First-principles data

Calculations on beta-SnSe (-1.5% biaxial strain in the (001) plane) with M06-SX yield a calculated energy gap of 0.66 eV. Measurements on unstrained SnSe (orthorhombic distorted rock salt) find a band gap of 0.9 eV (300 K, indirect).

With HSE06+D3, we obtain for triclinic C₈H₈N₁₈O₈ in P-1 (+2% biaxial strain in the (001) plane, other dimensions held) a calculated energy gap of 3.02 eV.

With PBEsol+D3(BJ), we obtain for monoclinic CdSnZn₂O₄ in P2/m (on the lattice of MgSnZn2O4) (remark: doubtful: the gap is so narrow that the bands may be crossed or inverted) a calculated energy gap of 0.14 eV.

With r2SCAN+SOC, we obtain for rhombohedral Pt₄GeTe₅ in R-3m a calculated energy gap of 0.00 eV.

Calculations on tetragonal Ba₂AgAu₄Sb₃ in P-4m2 (+1.5% uniaxial strain along [110]) with HSE yield a calculated energy gap of 0.00 eV.

With r²SCAN, we obtain for tetragonal Ba₂Zn₂AsSbF₂ in P4mm (remark: doubtful: the gap is so narrow that the bands may be crossed or inverted) a calculated energy gap of 0.12 eV.

Calculations on Ag2HgSnSSe3 in Cm with GGA-PBEsol yield a calculated energy gap of 0.00 eV.

With HSE, we obtain for rhombohedral CdS in R3m a calculated energy gap of 2.17 eV. As measured, CdS (P63mc) has a band gap of 2.53 eV (298 K).

With GW (G0W0@r2SCAN), we obtain for trigonal GeBi₂Sb₂Se₇ in P-3m1 a calculated energy gap of 0.51 eV.

With TM, we obtain for trigonal Pt₅SSe₄Te₅ in P3m1 (+0.5% biaxial strain in the (0001) plane) a calculated energy gap of 0.00 eV.

With HSE, we obtain for rhombohedral MgGa₂HfO₆ in R3 a calculated energy gap of 5.45 eV.

With HSE, we obtain for Sc3UCo6Ge2 in P3m1 (+3% biaxial strain in the (0001) plane, other dimensions held) a calculated energy gap of 0.00 eV.